| Formula | Symmetry | Case | Theory | Remark | Energy of formation [eV] |
|---|---|---|---|---|---|
| HfSnO₄ | Cmmm | neutral vacant O site (next to 1 Hf and 2 Sn), 24-atom cell, from the pure elements | r²SCAN | doubtful: it includes the strain energy of another functional's geometry | 4.97 |
| Ca₂Mg₄AsN₃ | Cm | neutral Li at an interstitial site, 50-atom cell, from the pure elements | r²SCAN | doubtful: it includes the strain energy of another functional's geometry | 0.82 |
| HgZnSSe | P3m1 | neutral Zn-on-Hg antisite (site 4 of 4), 48-atom cell, from the pure elements | GGA-PBE | - | -1.31 |
| beta-V₂N | - | neutral B at an interstitial site, 27-atom cell, N-rich | revPBE | doubtful: it includes the strain energy of another functional's geometry | 1.66 |
| ordered In₀.₇₅Ga₀.₂₅Te₀.₂₅Se₀.₇₅ | P3m1 | neutral vacant Se site (site 3 of 3), 32-atom cell, from the pure elements | SevenNet-l3i5+D3(BJ) (machine-learned potential) | - | 2.06 |
| ordered ScGa₀.₅Al₀.₅S₃ | R3 | neutral antisite Ga on the Sc sublattice (site 1 of 2), 30-atom cell, from the pure elements | GGA-PBEsol | - | 3.38 |
| Ta₂O₅ | Cmmm | neutral vacant O site (site 1 of 3), 28-atom cell, Ta-rich | SevenNet-l3i5 (machine-learned potential) | - | 1.38 |
| K₂As₂SnS₆ | P3̄ | neutral vacant As site, 33-atom cell, from the pure elements | TPSS | doubtful: it includes the strain energy of another functional's geometry | 1.59 |